With rev-vdW-DF2, we obtain for the reaction MoO2(acac)2* → MoO(acac)2* + O* on Mo(321) precovered with 5.4 CH3 per nm² (1.67 nm² cell, acac: acetylacetonate) (remark: this method missed its lab check on clean surfaces' barriers; the barrier may be far too high, as the path may not begin at the reactant's lowest pose; the layer rearranges into a higher form than its reference, and a lower one may exist; the search may have missed a lower arrangement of the layer; the clean surface was searched harder than the layer; it binds differently on the clean surface) an energy of the transition state less that on the clean surface, both relative to the gas of 3.20 eV.
With ωB97M-V without VV10//ωB97X-D3(BJ), we obtain for gaseous Y(NH2)(OiPr)2 (name: amidodiisopropoxoyttrium) a dipole moment of 0.39 D.
With DFT (r2SCAN), we obtain for Mo segregated at the Σ3 (111)[1-10] symmetric tilt grain boundary in fcc Ir (one solute per 0.77 nm² of boundary area) (remark: this method missed its lab check) a segregation energy from a substitutional site in bulk Ir (negative if bound) (most stable site) of -0.08 eV.
Calculations on InGaZnO4 (R3m) with Sb on 25% of the Ga sites (3.1×10²¹ cm⁻³) (crystal with Ga and Zn in separate layers, periodic array of neutral dopants, at the undoped r2SCAN lattice, site symmetry m, no spin-orbit coupling) with TASK on r2SCAN geometries (remark: not checked against measurements) yield a shift on doping of the lowest level into which the valence band edge splits of -0.068 eV, a spectral weight of the lowest level into which the valence band edge splits of 39 %, a shift on doping of the second-lowest level into which the valence band edge splits of 0.009 eV and a spectral weight of the second-lowest level into which the valence band edge splits of 43 %.
With hybrid DFT (HSE06), we obtain for O interstitial near the amorphous HfO2/amorphous InGaZnO4 interface (0.0 Å into a-HfO2 from interface 1, q = +2: 2 O neighbours, q = -2: 1 Ga + 1 Hf + 1 Zn neighbours) (remark: one site in one model; the glass itself may hold the carrier; its depth differs with its charge; this method missed its lab check; includes rebonding) a mass-weighted displacement ΔQ between the charge states (+2/+1) of 22.9 amu^½ Å.
Calculations on Al(C2H5)3I* → Al(C2H5)2I* + C2H5* on Al/Sc-terminated Al3Sc(111) with harmonic transition-state theory on RPBE//rev-vdW-DF2 (remark: the barrier may be far too high, as the top wasn't joined to the reactant; no saddle, as the path falls straight to the products) yield a log10 of the forward rate constant in s⁻¹ (200 °C) of 4.5, a log10 of the forward rate constant in s⁻¹ (300 °C) of 5.7 and a log10 of the forward rate constant in s⁻¹ (400 °C) of 6.5.
With HSE06 on r2SCAN geometries, we obtain for an In atom (with a share of the trapped electrons; neighbours O at 2.10, 2.10 and 2.38 Å; nearest metal Zn at 2.64 Å; 1.61 Å from the defect) at an O vacancy (charge 0; the missing O was bonded to 2 In and 2 Zn; nearest metals In at 1.6 Å, Zn at 1.8 Å, In at 2.3 Å, Zn at 2.5 Å and Zn at 3.4 Å) in amorphous oxide with a metal composition of In:Ga:Zn = 2:1:3 (remark: such values missed their lab check, which had only other elements; a learned potential made the glass; the sign means little, as η is near 1) a quadrupole coupling C_Q of ¹¹⁵In of -385 MHz and a field-gradient asymmetry η of 0.98.
With LAK on r2SCAN geometries, we obtain for an O atom (bonded to 3 Ga; 3.77 Å from the defect) at interstitial H (charge -1; as a hydroxyl; nearest metals Ga at 2.4 Å, Ga at 2.4 Å, Ga at 2.5 Å, Ga at 3.0 Å and Ga at 3.2 Å) in amorphous Ga2O3 (remark: such values missed their lab check; a learned potential made the glass; metals trap two of the electrons) a quadrupole coupling C_Q of ¹⁷O of 3.96 MHz.
Calculations on W on C's site in 4H-SiC in P63mc (4H polytype, hexagonal (h) C site, charge +3, 1 unpaired electron, W relaxed off the site, like an interstitial beside a vacancy, no free-carrier scattering, 1e20 defects/cm³) with HSE06 (partly with r2SCAN force constants) + T-matrix and Boltzmann transport (remark: the same calculation in r2SCAN missed its lab check on dopants that give free carriers; the defect's scattering is probably a little low; leaves out scattering by the defect's spin or reorientation; from a small supercell, whose images affect the defect strongly) yield a lattice thermal conductivity at 300 K (perpendicular to c) of 89.2 W/(m K) and a lattice thermal conductivity at 300 K (along c) of 85.5 W/(m K).
Calculations on a C atom (bonded to H and 3 F) of intact adsorbed CHF3 on bare monoclinic HfO2(-111) (coverage 0.76 per nm²) with PBEsol ΔSCF on r2SCAN+rVV10 geometries (remark: not checked against measurements; less sure, as electrons probably drifted into a level that the hole pulls down) yield a core-level C 1s binding-energy shift (relative to C bonded to H and 3 F in gaseous CHF3) of -1.20 eV.
Calculations on the recoil ejection of H from the surface of initially bare Si(100), with buckled dimers (p(2×2)), then modified (added HCl: 0.8 per nm²) (kick along the outward normal to the H atom, which has 1 H-Si bond to the surface and lies 0.49 Å below the highest atom, 1.18 nm² cell at 0 K, one trajectory after a recoil of 3.683 eV) with r2SCAN molecular dynamics yield a rise of the H (at 2.14 fs) of 0.53 Å, a rise of the H (at 4.97 fs) of 1.05 Å, a rise of the H (at 9.22 fs) of 1.56 Å and a rise of the H (at 15.28 fs) of 2.05 Å.
With RPBE//rev-vdW-DF2, we obtain for the reaction CCHC* → CHC* + C* on Rh(211) precovered with 19.7 O per nm² (1.07 nm² cell) (remark: the surface itself rearranges; may include a further rebuilding of the surface) an energy of the transition state less that on the clean surface, both relative to the gas of 3.52 eV.